[r²SCAN] La5AgTi2O7S5 (Pnma): mean Bader charge (Ag) = 0.33 e, mean Bader charge (La) = 2.06 e, mean Bader charge (Ti) = 2.23 e, mean Bader charge (O) = -1.29 e, mean Bader charge (S) = -1.21 e